PBE gives monoclinic IrPt2Te6 in No. 12 an average volume per atom of 25.5 Å^3/atom.
TPSS predicts that trigonal Al3NP2 in No. 156 (remark: doubtful: the gap is so narrow that the bands may be inverted) has a hole effective mass m_h* harmonically averaged over directions of 0.366 mₑ.